| compound | space group | system | theory | remark | conduction-band effective mass [m_0] |
|---|---|---|---|---|---|
| SnCdO$_2$ | P4mm | - | LDA | - | 0.32 |
| CdZnTe$_2$ | P3m1 | +0.75% biaxial strain parallel to (0001) | PBE | - | 0.06 |
| K2Sn2O3 | I213 | -0.8% biaxial strain in the (111) plane | PBEsol | doubtful | 0.69 |
| Al$_4$PAs$_3$ | Cm | - | GLLB-SC | doubtful | 0.39 |
| Na$_2$TaNbO$_6$ | P4/m | +3% biaxial strain parallel to (001) | PBE | doubtful | 0.42 |
| InGaSe$_2$ | P$\bar{6}$m2 | - | r2SCAN+D3(BJ) | - | 0.13 |
| Ga$_2$AlBAs$_4$ | Pm | - | mBJ | - | 0.17 |
| Hf$_2$ZrTiO$_8$ | Pmm2 | biaxially strained by +2% in the (001) plane, cell otherwise fixed | PBEsol | - | 1.28 |
| cubic perovskite rubidium nickel trifluoride | - | - | PBE | - | 2.27 |
| lutetium orthoniobate (LuNbO$_4$) | Cmmm | - | r²SCAN | - | 0.89 |
| SnGe$_3$Se$_2$Te$_2$ | Pm | - | r2SCAN+rVV10 | - | 0.24 |
| YScGaN$_3$ | P3m1 | - | TPSS | - | 0.35 |